Q: What does r²SCANh+SOC give for orthorhombic Mg2CdZnO4 [Amm2, #38]?
A: The calculated smallest direct gap is 2.636 eV.

Task: estimate the HISS result for tetragonal LaZnSi [P4/nmm, #129] (lattice fixed to that of LaZnAl).
Answer: calculated band gap 0.00 eV